{"formula": "m-HfO₂", "case": "strontium dopant on a hafnium site (SrHf), net spin 0 μB at charge 0 and 1 μB at charge -1, in a metastable form at charge -1", "xc": "HSE06", "remark": "one charge is never the lowest (negative U); the carrier changes its orbital on the way; one vibration describes it poorly; from an extrapolated curve; such barriers missed their lab check, and real ones can be far lower", "classical electron-capture energy barrier from the crossing of the configuration-coordinate curves, initial charge 0 [eV]": 0.02, "Marcus-theory energy barrier to electron capture, initial charge 0 [eV]": 0.03}